* B27 SiTi: DFT (LDA) density of states within about 0.2 eV of the Fermi energy 0.320 states/eV per atom
* As4LiNaSn4 [P2/m], -1.6% biaxial strain in the (001) plane: DFT-PBE density of states within about 0.2 eV of the Fermi energy 0.312 states/eV per atom, E(ε) − E(0) 3.902 meV per atom, mean biaxial stress (tension positive) -1.616 GPa
* Ag2Sc [I4/mmm], +1.5% uniaxial strain along [110]: DFT-PBE density of states within about 0.2 eV of the Fermi energy 0.432 states/eV per atom, E(ε) − E(0) 2.066 meV per atom, σ (uniaxial, tension positive) 2.148 GPa
* AgCoZn2 [P4/mmm], +1% biaxial strain in the (001) plane: WC (remark: doubtful) density of states within about 0.2 eV of the Fermi energy 0.479 states/eV per atom
* antiperovskite CCo3Sn, spins ferromagnetic: SCAN density of states within about 0.2 eV of the Fermi energy 0.337 states/eV per atom, electron spin polarization in an energy window around EF -46.73 %, largest local spin magnetic moment μ_spin 1.015 μB
* CoMo [P4/mmm]: DFT-PBE density of states within about 0.2 eV of the Fermi energy 0.863 states/eV per atom, electron spin polarization in an energy window around EF -35.45 %, largest local spin magnetic moment μ_spin 1.785 μB
* Hf3TaC4 [R-3m]: DFT-PBE density of states within about 0.2 eV of the Fermi energy 0.223 states/eV per atom
* Pd2InGe [Pmn21]: DFT-PBEsol density of states within about 0.2 eV of the Fermi energy 0.308 states/eV per atom
* Fe5Ge2MnSn2 [Cm], +1% uniaxial strain along [100]: PBE+rVV10L density of states within about 0.2 eV of the Fermi energy 0.535 states/eV per atom, electron spin polarization in an energy window around EF -4.19 %, largest local spin magnetic moment μ_spin 2.189 μB
* CoPdNi [P3m1], -2% biaxial strain in the (11-20) plane: DFT-PBE density of states within about 0.2 eV of the Fermi energy 1.248 states/eV per atom, ⟨vF⟩ 2.910 10⁵ m/s, electron spin polarization in an energy window around EF -73.52 %, largest local spin magnetic moment μ_spin 1.847 μB, E(ε) − E(0) 11.11 meV per atom, mean biaxial stress (tension positive) -6.987 GPa
* BCCo [P-6m2]: DFT-PBEsol density of states within about 0.2 eV of the Fermi energy 1.043 states/eV per atom, ⟨vF⟩ 1.883 10⁵ m/s, electron spin polarization in an energy window around EF -86.49 %, largest local spin magnetic moment μ_spin 1.546 μB
* LiTi3O4 [Cmmm], at 20 GPa: DFT-r2SCAN density of states within about 0.2 eV of the Fermi energy 0.381 states/eV per atom
* L12 Ag3Mg: DFT-PBE density of states within about 0.2 eV of the Fermi energy 0.291 states/eV per atom, ⟨vF⟩ 12.76 10⁵ m/s, Hill shear modulus 28.73 GPa, Young's modulus (Voigt–Reuss–Hill average) 76.81 GPa, C11 98.59 GPa, C12 68.45 GPa
* CoS6Sr2W [Fm-3m], at 4 GPa: DFT (LDA) (remark: doubtful) density of states within about 0.2 eV of the Fermi energy 0.583 states/eV per atom, electron spin polarization in an energy window around EF -18.40 %
* CN3Nb2Sc2 [R-3m], -3% biaxial strain in the (0001) plane: WC density of states within about 0.2 eV of the Fermi energy 0.382 states/eV per atom
* AgCuAl6 [P4/mmm]: PBE+D3(BJ) density of states within about 0.2 eV of the Fermi energy 0.357 states/eV per atom
* ZrZnP [P-62m], +2.4% uniaxial strain along [0001], other dimensions held: DFT-PBEsol density of states within about 0.2 eV of the Fermi energy 0.557 states/eV per atom, E(ε) − E(0) 5.615 meV per atom, σ (uniaxial, tension positive) 4.359 GPa
* cubic perovskite BaO3Ru: DFT-r2SCAN (remark: doubtful) density of states within about 0.2 eV of the Fermi energy 0.246 states/eV per atom, largest local spin magnetic moment μ_spin 1.578 μB
* Nb: DFT-PBEsol density of states within about 0.2 eV of the Fermi energy 1.467 states/eV per atom, ⟨vF⟩ 5.796 10⁵ m/s
* Fe6GaBi [P-6m2], no spin: PW91 density of states within about 0.2 eV of the Fermi energy 2.563 states/eV per atom
* N2NbTa [Pmm2], at 1.5 GPa: AM05 density of states within about 0.2 eV of the Fermi energy 0.067 states/eV per atom
* Al2Cu5Ni [R-3m], -3% biaxial strain in the (11-20) plane, other dimensions held: WC density of states within about 0.2 eV of the Fermi energy 0.297 states/eV per atom, E(ε) − E(0) 29.01 meV per atom, mean biaxial stress (tension positive) -14.01 GPa
* HfTa4C5 [Immm], +1% uniaxial strain along [001]: DFT-PBE density of states within about 0.2 eV of the Fermi energy 0.276 states/eV per atom, E(ε) − E(0) 1.543 meV per atom, σ (uniaxial, tension positive) 4.717 GPa
* MnP-type NiSi [Pnma]: WC density of states within about 0.2 eV of the Fermi energy 0.286 states/eV per atom